DFT results

Calculations on Ba2AgAuIn (space group Pmmn, No. 59) ((2,2) superlattice) with DFT (r2SCAN) yield a volume of 31 Å³ per atom.